Relaxed structures from a DFT study of As on Ge's site next to a vacancy of Ge in Ge (Fd-3m)

They can include metastable forms and reference structures, such as a clean host or a free molecule. Learned potentials proposed many of the starting structures, and made any amorphous part.

A periodic cell (AsGe214, charge -3), relaxed in HSE06:
215
Lattice="-16.9712 0.0001 0 -0.0001 16.9732 0 0 0 -16.9735" pbc="T T T"
Ge -4.844 6.447 -16.354
Ge -16.346 11.917 -16.355
Ge -16.27 0.708 -16.267
Ge -10.606 0.707 -16.268
Ge -4.943 0.711 -16.269
Ge -7.764 3.549 -16.275
Ge -13.451 3.551 -16.26
Ge -2.119 3.572 -16.268
Ge -10.608 6.371 -16.267
Ge -13.472 9.192 -16.268
Ge -7.754 9.192 -16.267
Ge -10.611 12.016 -16.269
Ge -13.448 14.838 -16.275
Ge -7.769 14.842 -16.266
Ge -2.12 14.827 -16.267
Ge -16.348 6.449 -16.206
Ge -4.912 11.984 -16.217
Ge -0.989 8.061 -15.161
As -3.378 10.45 -15.009
Ge -12.026 2.127 -14.857
Ge -6.358 2.13 -14.853
Ge -0.712 2.137 -14.861
Ge -14.886 4.986 -14.877
Ge -9.181 4.961 -14.855
Ge -3.533 5.002 -14.854
Ge -12.037 7.784 -14.861
Ge -6.307 7.774 -14.884
Ge -14.902 10.605 -14.854
Ge -9.187 10.6 -14.86
Ge -12.03 13.431 -14.853
Ge -0.702 13.38 -14.884
Ge -14.86 16.254 -14.855
Ge -9.189 16.262 -14.854
Ge -3.528 16.26 -14.859
Ge -6.352 13.425 -14.848
Ge -4.931 3.554 -13.456
Ge -7.75 6.386 -13.453
Ge -2.034 6.447 -13.543
Ge -16.346 9.106 -13.543
Ge -4.912 9.243 -13.475
Ge -13.453 12.004 -13.457
Ge -2.171 11.984 -13.476
Ge -16.285 14.823 -13.454
Ge -13.444 0.706 -13.443
Ge -7.775 0.712 -13.443
Ge -2.119 0.711 -13.444
Ge -10.606 3.545 -13.443
Ge -16.269 3.555 -13.442
Ge -13.455 6.37 -13.442
Ge -10.611 9.191 -13.444
Ge -7.782 12.022 -13.438
Ge -10.612 14.849 -13.443
Ge -4.95 14.855 -13.437
Ge -0.732 4.983 -12.056
Ge -14.883 7.804 -12.056
Ge -3.504 7.773 -12.08
Ge -0.702 10.576 -12.08
Ge -14.859 2.129 -12.032
Ge -9.192 2.126 -12.027
Ge -3.534 2.13 -12.03
Ge -12.028 4.959 -12.033
Ge -6.355 4.955 -12.033
Ge -9.186 7.779 -12.034
Ge -12.03 10.607 -12.03
Ge -6.352 10.612 -12.035
Ge -14.855 13.427 -12.033
Ge -9.197 13.437 -12.024
Ge -3.54 13.425 -12.035
Ge -12.026 16.265 -12.027
Ge -6.364 16.27 -12.023
Ge -0.707 16.259 -12.034
Ge -16.267 0.706 -10.615
Ge -10.608 0.709 -10.612
Ge -4.945 0.712 -10.612
Ge -13.439 3.54 -10.613
Ge -7.773 3.543 -10.614
Ge -2.113 3.549 -10.623
Ge -16.266 6.367 -10.628
Ge -10.606 6.368 -10.615
Ge -4.934 6.386 -10.637
Ge -13.449 9.185 -10.623
Ge -7.769 9.194 -10.618
Ge -2.121 9.192 -10.633
Ge -16.285 12.006 -10.637
Ge -10.611 12.017 -10.612
Ge -4.95 12.022 -10.605
Ge -13.443 14.846 -10.615
Ge -2.122 14.842 -10.618
Ge -7.778 14.851 -10.609
Ge -12.024 2.124 -9.197
Ge -6.36 2.126 -9.195
Ge -0.712 2.125 -9.2
Ge -14.857 4.958 -9.2
Ge -9.19 4.955 -9.197
Ge -3.533 4.961 -9.206
Ge -12.025 7.784 -9.2
Ge -6.353 7.779 -9.201
Ge -0.709 7.781 -9.205
Ge -14.861 10.605 -9.206
Ge -9.189 10.606 -9.198
Ge -3.528 10.6 -9.2
Ge -12.026 13.433 -9.195
Ge -6.364 13.437 -9.19
Ge -0.707 13.426 -9.201
Ge -14.854 16.263 -9.197
Ge -9.193 16.266 -9.194
Ge -3.534 16.262 -9.198
Ge -13.438 0.707 -7.78
Ge -7.775 0.708 -7.778
Ge -2.12 0.707 -7.78
Ge -16.267 3.539 -7.781
Ge -10.606 3.539 -7.78
Ge -4.945 3.545 -7.781
Ge -13.438 6.368 -7.781
Ge -7.772 6.368 -7.78
Ge -2.121 6.371 -7.779
Ge -16.27 9.193 -7.779
Ge -10.607 9.192 -7.78
Ge -4.943 9.191 -7.775
Ge -13.444 12.017 -7.781
Ge -7.775 12.017 -7.775
Ge -2.119 12.016 -7.776
Ge -16.267 14.845 -7.78
Ge -10.608 14.848 -7.778
Ge -4.945 14.849 -7.775
Ge -14.853 2.123 -6.364
Ge -9.19 2.124 -6.362
Ge -3.53 2.127 -6.36
Ge -12.022 4.954 -6.364
Ge -6.355 4.959 -6.358
Ge -0.707 4.955 -6.36
Ge -14.854 7.779 -6.36
Ge -9.187 7.784 -6.362
Ge -12.027 10.603 -6.36
Ge -6.358 10.607 -6.357
Ge -14.858 13.428 -6.358
Ge -9.192 13.433 -6.36
Ge -3.534 13.431 -6.357
Ge -12.024 16.264 -6.362
Ge -6.36 16.265 -6.36
Ge -0.712 16.26 -6.362
Ge -3.527 7.784 -6.349
Ge -0.712 10.6 -6.349
Ge -16.267 0.706 -4.948
Ge -10.606 0.707 -4.948
Ge -4.945 0.706 -4.942
Ge -13.439 3.54 -4.947
Ge -7.774 3.54 -4.947
Ge -2.127 3.551 -4.936
Ge -16.277 6.378 -4.936
Ge -10.605 6.368 -4.948
Ge -4.945 6.37 -4.931
Ge -13.451 9.2 -4.935
Ge -7.764 9.185 -4.937
Ge -2.119 9.192 -4.914
Ge -16.269 12.018 -4.932
Ge -10.606 12.017 -4.942
Ge -4.931 12.004 -4.933
Ge -13.439 14.847 -4.947
Ge -7.772 14.846 -4.944
Ge -2.113 14.838 -4.938
Ge -12.023 2.123 -3.533
Ge -6.355 2.129 -3.527
Ge -0.706 2.127 -3.532
Ge -14.854 4.955 -3.532
Ge -9.187 4.958 -3.529
Ge -3.51 4.986 -3.5
Ge -12.026 7.779 -3.533
Ge -6.332 7.804 -3.504
Ge -0.704 7.776 -3.489
Ge -14.887 10.582 -3.5
Ge -9.18 10.605 -3.526
Ge -3.533 10.605 -3.484
Ge -12.028 13.427 -3.528
Ge -6.354 13.427 -3.532
Ge -0.732 13.405 -3.504
Ge -14.857 16.26 -3.529
Ge -9.19 16.263 -3.532
Ge -3.533 16.254 -3.526
Ge -13.438 0.705 -2.119
Ge -7.772 0.706 -2.118
Ge -2.121 0.708 -2.116
Ge -10.605 3.539 -2.118
Ge -16.277 3.551 -2.109
Ge -4.945 3.555 -2.117
Ge -13.45 6.378 -2.109
Ge -7.759 6.367 -2.12
Ge -10.608 9.193 -2.116
Ge -13.455 12.018 -2.117
Ge -7.75 12.006 -2.1
Ge -16.266 14.832 -2.12
Ge -10.606 14.845 -2.118
Ge -4.934 14.823 -2.101
Ge -2.182 6.449 -2.037
Ge -4.845 9.105 -2.04
Ge -16.35 9.253 -2.036
Ge -2.033 11.917 -2.04
Ge -14.854 2.127 -0.708
Ge -9.187 2.125 -0.703
Ge -3.527 2.137 -0.702
Ge -12.027 4.955 -0.708
Ge -6.331 4.984 -0.682
Ge -0.704 4.998 -0.711
Ge -14.897 7.776 -0.711
Ge -9.182 7.781 -0.706
Ge -12.037 10.6 -0.702
Ge -6.307 10.576 -0.713
Ge -14.882 13.405 -0.682
Ge -9.186 13.426 -0.707
Ge -3.504 13.38 -0.713
Ge -12.024 16.26 -0.703
Ge -6.354 16.259 -0.707
Ge -0.709 16.255 -0.706
Ge -3.226 8.061 -0.426
Ge -0.99 10.3 -0.425

A periodic cell (AsGe214, charge -2, net moment 1 μB), relaxed in HSE06:
215
Lattice="-16.9712 0.0001 0 -0.0001 16.9732 0 0 0 -16.9735" pbc="T T T"
Ge -16.344 11.938 -16.36
Ge -16.267 0.705 -16.268
Ge -10.607 0.71 -16.268
Ge -4.946 0.708 -16.267
Ge -7.763 3.55 -16.267
Ge -13.451 3.551 -16.268
Ge -2.119 3.558 -16.268
Ge -16.331 6.421 -16.251
Ge -10.607 6.371 -16.267
Ge -4.861 6.42 -16.309
Ge -13.469 9.189 -16.274
Ge -7.757 9.192 -16.262
Ge -10.611 12.014 -16.268
Ge -13.447 14.838 -16.275
Ge -7.772 14.845 -16.264
Ge -2.121 14.835 -16.267
Ge -4.915 12.002 -16.205
Ge -1.003 7.954 -15.177
As -3.394 10.462 -14.993
Ge -12.03 2.129 -14.857
Ge -6.366 2.12 -14.851
Ge -0.712 2.128 -14.86
Ge -14.884 4.981 -14.874
Ge -9.183 4.962 -14.853
Ge -12.036 7.786 -14.863
Ge -6.316 7.781 -14.868
Ge -14.904 10.611 -14.877
Ge -9.189 10.602 -14.856
Ge -12.034 13.426 -14.856
Ge -0.707 13.387 -14.884
Ge -14.86 16.252 -14.856
Ge -9.196 16.261 -14.852
Ge -3.531 16.262 -14.856
Ge -3.545 4.962 -14.841
Ge -6.358 13.435 -14.837
Ge -16.39 9.142 -13.584
Ge -2.078 6.42 -13.526
Ge -4.924 9.254 -13.463
Ge -13.46 12.002 -13.457
Ge -2.183 12.002 -13.472
Ge -16.286 14.825 -13.453
Ge -13.446 0.706 -13.444
Ge -7.786 0.709 -13.438
Ge -2.121 0.708 -13.441
Ge -10.611 3.548 -13.442
Ge -4.947 3.531 -13.44
Ge -16.272 3.551 -13.446
Ge -13.459 6.374 -13.45
Ge -7.756 6.383 -13.446
Ge -10.612 9.191 -13.444
Ge -7.787 12.026 -13.434
Ge -10.619 14.846 -13.442
Ge -4.956 14.865 -13.431
Ge -0.728 4.978 -12.055
Ge -14.917 7.803 -12.091
Ge -3.52 7.781 -12.071
Ge -0.725 10.586 -12.082
Ge -14.859 2.128 -12.033
Ge -9.198 2.129 -12.025
Ge -3.537 2.12 -12.021
Ge -12.034 4.963 -12.032
Ge -6.36 4.952 -12.027
Ge -9.189 7.781 -12.03
Ge -12.035 10.605 -12.033
Ge -6.362 10.619 -12.025
Ge -14.858 13.427 -12.035
Ge -9.203 13.437 -12.021
Ge -3.551 13.435 -12.029
Ge -12.029 16.266 -12.028
Ge -6.371 16.274 -12.016
Ge -0.709 16.257 -12.033
Ge -16.269 0.707 -10.617
Ge -10.611 0.708 -10.611
Ge -4.949 0.709 -10.601
Ge -13.441 3.54 -10.615
Ge -7.778 3.542 -10.609
Ge -2.121 3.55 -10.623
Ge -16.273 6.372 -10.632
Ge -10.61 6.369 -10.615
Ge -4.941 6.383 -10.631
Ge -13.47 9.186 -10.644
Ge -7.774 9.194 -10.613
Ge -2.126 9.192 -10.629
Ge -16.287 12.005 -10.641
Ge -10.617 12.016 -10.611
Ge -4.954 12.026 -10.6
Ge -13.444 14.846 -10.616
Ge -7.782 14.849 -10.605
Ge -2.123 14.845 -10.615
Ge -12.025 2.125 -9.197
Ge -6.362 2.129 -9.188
Ge -0.711 2.128 -9.203
Ge -14.856 4.961 -9.206
Ge -9.193 4.956 -9.194
Ge -3.534 4.962 -9.204
Ge -12.034 7.786 -9.21
Ge -6.357 7.781 -9.198
Ge -0.711 7.783 -9.204
Ge -14.864 10.604 -9.211
Ge -9.192 10.607 -9.195
Ge -3.531 10.602 -9.198
Ge -12.027 13.434 -9.195
Ge -6.366 13.437 -9.184
Ge -0.711 13.423 -9.204
Ge -14.855 16.264 -9.199
Ge -9.195 16.268 -9.192
Ge -3.536 16.261 -9.19
Ge -13.438 0.706 -7.783
Ge -7.775 0.708 -7.775
Ge -2.12 0.71 -7.779
Ge -16.267 3.542 -7.787
Ge -10.606 3.538 -7.78
Ge -4.945 3.548 -7.776
Ge -13.438 6.369 -7.785
Ge -7.772 6.369 -7.777
Ge -2.121 6.371 -7.779
Ge -16.269 9.193 -7.78
Ge -10.606 9.192 -7.78
Ge -4.943 9.191 -7.774
Ge -13.444 12.016 -7.785
Ge -7.776 12.016 -7.77
Ge -2.119 12.014 -7.775
Ge -16.267 14.842 -7.787
Ge -10.608 14.848 -7.778
Ge -4.945 14.846 -7.768
Ge -14.851 2.125 -6.37
Ge -9.189 2.125 -6.361
Ge -3.53 2.129 -6.357
Ge -12.019 4.955 -6.367
Ge -6.355 4.963 -6.353
Ge -0.704 4.955 -6.362
Ge -14.85 7.78 -6.364
Ge -9.177 7.786 -6.352
Ge -3.524 7.786 -6.351
Ge -12.024 10.604 -6.363
Ge -6.354 10.605 -6.352
Ge -0.709 10.601 -6.351
Ge -14.856 13.429 -6.364
Ge -9.191 13.434 -6.359
Ge -3.532 13.426 -6.352
Ge -12.022 16.265 -6.364
Ge -6.36 16.266 -6.357
Ge -0.71 16.258 -6.368
Ge -16.263 0.702 -4.958
Ge -13.434 3.539 -4.952
Ge -13.435 14.845 -4.951
Ge -10.604 0.706 -4.948
Ge -4.943 0.706 -4.94
Ge -7.772 3.54 -4.945
Ge -2.12 3.551 -4.935
Ge -16.269 6.374 -4.942
Ge -10.601 6.369 -4.948
Ge -4.937 6.374 -4.928
Ge -13.445 9.199 -4.941
Ge -7.743 9.186 -4.916
Ge -2.113 9.189 -4.918
Ge -16.265 12.02 -4.937
Ge -10.601 12.016 -4.942
Ge -4.93 12.002 -4.926
Ge -7.771 14.846 -4.942
Ge -2.112 14.838 -4.939
Ge -12.016 2.125 -3.535
Ge -6.354 2.128 -3.527
Ge -0.704 2.116 -3.54
Ge -14.848 4.951 -3.538
Ge -9.18 4.961 -3.529
Ge -3.513 4.981 -3.502
Ge -12.023 7.78 -3.536
Ge -6.296 7.803 -3.469
Ge -0.687 7.781 -3.498
Ge -14.874 10.589 -3.512
Ge -9.176 10.604 -3.522
Ge -3.51 10.612 -3.482
Ge -12.022 13.429 -3.53
Ge -6.352 13.427 -3.528
Ge -0.719 13.414 -3.509
Ge -14.849 16.264 -3.536
Ge -9.187 16.264 -3.531
Ge -3.532 16.252 -3.526
Ge -13.428 0.702 -2.123
Ge -7.77 0.707 -2.117
Ge -2.119 0.705 -2.118
Ge -16.26 3.527 -2.125
Ge -10.6 3.542 -2.119
Ge -4.941 3.551 -2.113
Ge -13.444 6.374 -2.117
Ge -7.754 6.372 -2.112
Ge -2.136 6.42 -2.054
Ge -10.607 9.193 -2.116
Ge -16.334 9.262 -2.051
Ge -13.449 12.02 -2.121
Ge -7.745 12.005 -2.099
Ge -16.261 14.843 -2.125
Ge -10.6 14.842 -2.119
Ge -4.934 14.825 -2.1
Ge -4.803 9.142 -1.996
Ge -2.028 11.938 -2.042
Ge -14.846 2.116 -0.71
Ge -9.183 2.128 -0.703
Ge -3.528 2.128 -0.702
Ge -12.024 4.955 -0.71
Ge -6.332 4.978 -0.686
Ge -0.69 4.956 -0.724
Ge -14.888 7.781 -0.727
Ge -9.183 7.783 -0.703
Ge -12.035 10.601 -0.705
Ge -6.305 10.586 -0.689
Ge -14.878 13.413 -0.695
Ge -9.182 13.423 -0.704
Ge -3.503 13.387 -0.707
Ge -12.019 16.258 -0.705
Ge -6.355 16.258 -0.706
Ge -0.707 16.257 -0.708
Ge -0.965 10.32 -0.45
Ge -3.211 7.954 -0.413

A periodic cell (AsGe214, charge -1), relaxed in HSE06:
215
Lattice="-16.9712 0.0001 0 -0.0001 16.9732 0 0 0 -16.9735" pbc="T T T"
Ge -2.489 3.467 -16.604
Ge -4.715 0.973 -16.498
Ge -16.33 0.724 -16.309
Ge -10.595 0.714 -16.265
Ge -13.446 3.531 -16.273
Ge -16.3 6.34 -16.284
Ge -10.607 6.359 -16.261
Ge -13.45 9.184 -16.27
Ge -7.793 9.212 -16.26
Ge -2.129 9.197 -16.271
Ge -16.273 12.033 -16.269
Ge -10.619 12.034 -16.266
Ge -4.953 12.031 -16.264
Ge -13.452 14.871 -16.273
Ge -7.757 14.864 -16.265
Ge -2.156 14.896 -16.271
Ge -7.749 3.528 -16.228
Ge -4.984 6.407 -16.233
Ge -0.912 2.145 -15.037
Ge -6.308 2.04 -14.907
Ge -12.023 2.123 -14.857
Ge -14.88 4.938 -14.87
Ge -3.57 4.92 -14.908
Ge -12.034 7.77 -14.855
Ge -0.721 7.769 -14.864
Ge -14.86 10.608 -14.859
Ge -3.54 10.614 -14.852
Ge -12.037 13.451 -14.855
Ge -0.724 13.463 -14.874
Ge -14.891 16.288 -14.877
Ge -3.639 16.327 -14.927
Ge -9.189 4.946 -14.848
Ge -6.387 7.817 -14.829
Ge -9.213 10.618 -14.846
Ge -6.374 13.434 -14.842
Ge -9.185 16.265 -14.848
Ge -13.458 0.713 -13.456
Ge -2.172 0.701 -13.498
Ge -16.374 3.514 -13.546
Ge -4.988 3.528 -13.466
Ge -2.142 6.337 -13.475
Ge -4.951 14.863 -13.458
Ge -7.767 0.718 -13.449
Ge -10.609 3.535 -13.434
Ge -13.455 6.351 -13.444
Ge -7.786 6.37 -13.43
Ge -16.275 9.188 -13.447
Ge -10.62 9.188 -13.436
Ge -4.956 9.212 -13.424
Ge -13.445 12.025 -13.443
Ge -7.788 12.02 -13.428
Ge -2.127 12.038 -13.447
Ge -16.279 14.862 -13.449
Ge -10.613 14.859 -13.44
Ge -14.909 2.129 -12.081
Ge -3.55 2.128 -12.054
Ge -0.729 4.936 -12.052
Ge -0.729 16.291 -12.057
Ge -9.189 2.116 -12.026
Ge -12.032 4.945 -12.025
Ge -6.368 4.946 -12.026
Ge -14.859 7.774 -12.03
Ge -9.201 7.779 -12.015
Ge -3.546 7.763 -12.041
Ge -12.028 10.611 -12.025
Ge -6.37 10.618 -12.003
Ge -0.716 10.609 -12.035
Ge -14.859 13.444 -12.033
Ge -9.198 13.445 -12.018
Ge -3.546 13.448 -12.031
Ge -12.033 16.275 -12.03
Ge -6.368 16.265 -12.031
Ge -16.279 0.712 -10.627
Ge -10.608 0.71 -10.607
Ge -4.951 0.714 -10.621
Ge -13.463 3.528 -10.632
Ge -7.782 3.535 -10.606
Ge -2.136 3.527 -10.622
Ge -16.274 6.349 -10.627
Ge -10.613 6.359 -10.603
Ge -4.955 6.359 -10.608
Ge -13.44 9.191 -10.613
Ge -7.78 9.188 -10.596
Ge -2.127 9.182 -10.622
Ge -16.27 12.023 -10.62
Ge -10.608 12.023 -10.607
Ge -4.95 12.034 -10.597
Ge -13.439 14.853 -10.616
Ge -7.776 14.859 -10.603
Ge -2.129 14.869 -10.627
Ge -12.022 2.124 -9.193
Ge -6.36 2.123 -9.192
Ge -0.714 2.125 -9.2
Ge -14.857 4.945 -9.201
Ge -9.191 4.945 -9.184
Ge -3.537 4.944 -9.194
Ge -12.022 7.779 -9.193
Ge -6.361 7.771 -9.181
Ge -0.713 7.765 -9.203
Ge -14.853 10.609 -9.201
Ge -9.191 10.611 -9.187
Ge -3.537 10.6 -9.195
Ge -12.02 13.441 -9.195
Ge -0.711 13.448 -9.214
Ge -6.362 13.451 -9.178
Ge -14.851 16.274 -9.209
Ge -9.186 16.275 -9.183
Ge -3.538 16.277 -9.198
Ge -13.434 0.707 -7.781
Ge -7.76 0.713 -7.757
Ge -2.122 0.712 -7.776
Ge -16.269 3.534 -7.778
Ge -10.583 3.528 -7.752
Ge -4.944 3.531 -7.77
Ge -13.432 6.358 -7.783
Ge -7.772 6.351 -7.761
Ge -2.121 6.351 -7.772
Ge -16.263 9.184 -7.792
Ge -10.602 9.191 -7.775
Ge -4.946 9.184 -7.765
Ge -13.432 12.02 -7.783
Ge -7.773 12.025 -7.771
Ge -2.12 12.03 -7.793
Ge -16.26 14.851 -7.796
Ge -10.6 14.853 -7.776
Ge -4.943 14.871 -7.764
Ge -14.85 2.121 -6.365
Ge -12.015 4.945 -6.358
Ge -14.845 7.775 -6.37
Ge -9.186 7.775 -6.356
Ge -12.014 10.609 -6.362
Ge -6.358 10.608 -6.355
Ge -0.703 10.611 -6.385
Ge -14.842 13.442 -6.373
Ge -9.182 13.444 -6.356
Ge -3.532 13.441 -6.362
Ge -12.006 16.274 -6.363
Ge -0.7 16.259 -6.378
Ge -9.134 2.129 -6.306
Ge -3.526 2.125 -6.346
Ge -6.347 4.938 -6.335
Ge -0.709 4.936 -6.348
Ge -3.528 7.764 -6.348
Ge -6.339 16.288 -6.324
Ge -16.256 0.689 -4.959
Ge -16.263 6.368 -4.952
Ge -13.423 9.184 -4.951
Ge -2.118 9.208 -4.962
Ge -16.249 12.011 -4.966
Ge -2.096 14.843 -4.951
Ge -13.419 14.851 -4.955
Ge -10.588 0.712 -4.935
Ge -4.908 0.724 -4.885
Ge -13.437 3.533 -4.946
Ge -2.121 3.528 -4.911
Ge -10.588 6.349 -4.941
Ge -4.932 6.341 -4.916
Ge -7.77 9.188 -4.94
Ge -10.596 12.023 -4.945
Ge -4.947 12.033 -4.942
Ge -7.767 14.862 -4.936
Ge -7.67 3.514 -4.841
Ge -0.691 7.812 -3.552
Ge -12.015 2.125 -3.53
Ge -0.721 2.051 -3.523
Ge -14.868 4.936 -3.535
Ge -9.164 4.936 -3.515
Ge -3.531 4.922 -3.461
Ge -12.012 7.765 -3.531
Ge -6.352 7.769 -3.523
Ge -14.83 10.612 -3.541
Ge -9.181 10.609 -3.527
Ge -3.534 10.611 -3.535
Ge -12.001 13.448 -3.532
Ge -0.695 13.413 -3.549
Ge -6.342 13.463 -3.52
Ge -14.837 16.259 -3.543
Ge -9.158 16.291 -3.514
Ge -3.463 16.269 -3.504
Ge -6.178 2.146 -3.331
Ge -13.439 0.712 -2.121
Ge -7.717 0.701 -2.071
Ge -16.304 3.528 -2.123
Ge -10.593 3.528 -2.107
Ge -7.741 6.338 -2.101
Ge -13.443 6.351 -2.122
Ge -2.095 6.4 -2.148
Ge -16.253 9.208 -2.126
Ge -10.594 9.182 -2.116
Ge -4.946 9.197 -2.114
Ge -13.423 12.03 -2.123
Ge -7.769 12.038 -2.117
Ge -2.123 12.025 -2.12
Ge -16.264 14.843 -2.147
Ge -10.588 14.869 -2.114
Ge -4.945 14.896 -2.087
As -2.247 0.842 -1.996
Ge -4.612 3.468 -1.756
Ge -0.741 16.269 -0.78
Ge -14.869 2.125 -0.717
Ge -9.162 2.128 -0.693
Ge -12.021 4.944 -0.706
Ge -6.308 4.92 -0.674
Ge -0.784 4.92 -0.713
Ge -14.868 7.764 -0.715
Ge -9.175 7.763 -0.697
Ge -3.538 7.772 -0.705
Ge -12.021 10.6 -0.706
Ge -6.364 10.614 -0.703
Ge -0.708 10.611 -0.709
Ge -14.853 13.442 -0.711
Ge -9.184 13.449 -0.697
Ge -3.536 13.445 -0.707
Ge -12.018 16.277 -0.705
Ge -6.287 16.329 -0.604
